r2SCAN predicts that W2VTa (F-43m) has a mean Bader charge (Ta) of 0.50 e, a mean Bader charge (V) of 0.71 e and a mean Bader charge (W) of -0.60 e. r2SCAN gives Rh2MnSe4 (Fd-3m) a mean spins with what they induce (Mn) of 4.86 μB.